The (001) surface of Fe3C-type Pt3Si (slab thickness = 5.5 Å) was studied in DFT-r2SCAN, where its DOS within ~0.2 eV of E_F equals 0.664 states/eV per atom.
The (110) surface of RhNb3 [Fm-3m, No. 225] (slab thickness = 6.8 Å) was studied in r²SCAN+SOC, where its DOS within ~0.2 eV of E_F equals 1.042 states/eV per atom.
The (110) surface of Ga2Ba3Si4 [C2/m, No. 12] (slab thickness = 7.9 Å) was studied in DFT-r2SCAN, where its DOS within ~0.2 eV of E_F equals 0.400 states/eV per atom.
La2AlSi [Pmc21] was studied in DFT-PBEsol, where its DOS within ~0.2 eV of E_F equals 0.988 states/eV per atom, its G_VRH equals 30.61 GPa, its modulus of elasticity (Hill average) equals 78.55 GPa, its Poisson's ratio (Voigt–Reuss–Hill average) equals 0.283, its longitudinal wave velocity of the polycrystalline aggregate equals 4.392 km/s and its S-wave velocity of the polycrystalline material equals 2.416 km/s.
The (100) surface of DyNi2Ge2 [I4/mmm] (4.0 Å film) was studied in DFT-PBEsol, where its DOS within ~0.2 eV of E_F equals 2.018 states/eV per atom, its electron spin polarization in an energy window around E_F equals -63.94 % and its maximum local spin moment equals 4.585 μB.
Within DFT-PBEsol, the (10-11) surface of PtIr [R-3m, No. 166] (slab thickness = 9.5 Å) is found to have a DOS within ~0.2 eV of E_F of 1.410 states/eV per atom.
Within DFT-HSE06, Ag2CuAl [P4mm] is found to have a DOS within ~0.2 eV of E_F of 0.212 states/eV per atom and a Fermi-surface average of v_F of 12.41 10⁵ m/s.
The (100) surface of In3TiZr4 [I4/mmm, No. 139] (slab thickness = 6.5 Å) was studied in HSE03, where its DOS within ~0.2 eV of E_F equals 1.055 states/eV per atom.
The (001) surface of Ga6ZnMg5 [Immm, No. 71] (slab thickness = 19.0 Å) was studied in DFT-HSE06, where its DOS within ~0.2 eV of E_F equals 0.336 states/eV per atom.
Ir3Cr [Pmmn, No. 59] was studied in TM, where its DOS within ~0.2 eV of E_F equals 0.910 states/eV per atom.
Within DFT (LDA), ScNbGe [P4/nmm] is found to have a DOS within ~0.2 eV of E_F of 1.048 states/eV per atom.
The (110) surface of CuAuNi2 [P4mm, No. 99] (slab thickness = 7.7 Å) was studied in BEEF-vdW, where its DOS within ~0.2 eV of E_F equals 1.114 states/eV per atom, its electron spin polarization in an energy window around E_F equals -63.70 % and its maximum local spin moment equals 0.592 μB.
The (100) surface of Sb5Se5S2 [C2/m, No. 12] (slab thickness = 6.6 Å) was studied in BEEF-vdW (remark: doubtful), where its DOS within ~0.2 eV of E_F equals 0.261 states/eV per atom.
Within DFT (LDA), ZrHfC [P3m1, No. 156] is found to have a DOS within ~0.2 eV of E_F of 0.697 states/eV per atom and a Fermi-surface average of v_F of 2.972 10⁵ m/s.
Within DFT-r2SCAN, Cu4Pd5 [I4/mmm, No. 139] is found to have a DOS within ~0.2 eV of E_F of 0.694 states/eV per atom.
Within r²SCAN+D3(BJ), the (11-20) surface of 4H-silver (slab thickness = 8.6 Å) (remark: doubtful) is found to have a DOS within ~0.2 eV of E_F of 0.133 states/eV per atom.
The (100) surface of Zn9Sc2Ca [C2/m, No. 12] (slab thickness = 4.3 Å) was studied in SG4, where its DOS within ~0.2 eV of E_F equals 0.933 states/eV per atom.
Within rMS-RPBEl, a (100)-oriented film of Rh5Nb (thickness ~8 Å, Ta replacing the outermost Nb atoms) is found to have a DOS within ~0.2 eV of E_F of 1.250 states/eV per atom.
Within DFT-r2SCAN, the (110) surface of TiTe4 [P4/mcc, No. 124] (slab thickness = 13.7 Å) is found to have a DOS within ~0.2 eV of E_F of 0.285 states/eV per atom.
Within r²SCAN+SOC, the (001) surface of TaSc8 [I4/mmm, No. 139] (slab thickness = 6.7 Å) is found to have a DOS within ~0.2 eV of E_F of 1.845 states/eV per atom.
Within DFT-PBEsol, a (10-10)-oriented film of SnPt2Y (thickness ~12 Å, Pd replacing the outermost Pt atoms) is found to have a DOS within ~0.2 eV of E_F of 0.387 states/eV per atom.
A (001)-oriented film of Al2Cu3Au2 (slab thickness of about 13 Å, indexed in the ordered cell, Al atoms nearest the surface replaced with Si) was studied in DFT-PBEsol, where its DOS within ~0.2 eV of E_F equals 0.413 states/eV per atom.
The (100) surface of AuAg2In [I-4m2] (6.3 Å film) was studied in WC, where its DOS within ~0.2 eV of E_F equals 0.313 states/eV per atom.
Within r²SCAN+rVV10, alpha-VSr2O4 is found to have a DOS within ~0.2 eV of E_F of 0.291 states/eV per atom, an electron spin polarization in an energy window around E_F of 97.82 % and a maximum local spin moment of 0.996 μB.
Within vdW-DF3-opt1, the (10-10) surface of IrTiSc [P-62m, No. 189] (slab thickness = 15.0 Å) is found to have a DOS within ~0.2 eV of E_F of 1.237 states/eV per atom.
Within DFT-r2SCAN, the (110) surface of NiRh8 [I4/mmm, No. 139] (slab thickness = 5.6 Å) is found to have a DOS within ~0.2 eV of E_F of 1.518 states/eV per atom.
Within DFT-PBEsol, the (10-10) surface of HfNb2C3 [P-3m1] (11.0 Å film) is found to have a DOS within ~0.2 eV of E_F of 0.285 states/eV per atom.
Within optB88-vdW, a (100)-oriented film of Fe10Si (thickness ~10 Å, Ni replacing the outermost Fe atoms) is found to have a DOS within ~0.2 eV of E_F of 0.985 states/eV per atom, an electron spin polarization in an energy window around E_F of -26.40 % and a maximum local spin moment of 2.810 μB.
A (010)-oriented film of Pd3MgP (slab thickness of about 8 Å, indexed in the ordered cell, Mg atoms nearest the surface replaced with Hg) was studied in DFT-r2SCAN, where its DOS within ~0.2 eV of E_F equals 0.567 states/eV per atom.
Within DFT-PBEsol, the (110) surface of InZnRhZr [F-43m, No. 216] (slab thickness = 9.1 Å) is found to have a DOS within ~0.2 eV of E_F of 0.737 states/eV per atom.
The (100) surface of FeNi [P4/nmm, No. 129] (slab thickness = 6.1 Å) was studied in DFT-r2SCAN, where its DOS within ~0.2 eV of E_F equals 0.799 states/eV per atom, its electron spin polarization in an energy window around E_F equals -68.86 % and its maximum local spin moment equals 3.078 μB.
Ga4V2Er [I4/mmm, No. 139] was studied in DFT-PBEsol, where its DOS within ~0.2 eV of E_F equals 1.545 states/eV per atom, its electron spin polarization in an energy window around E_F equals -64.17 % and its maximum local spin moment equals 2.580 μB.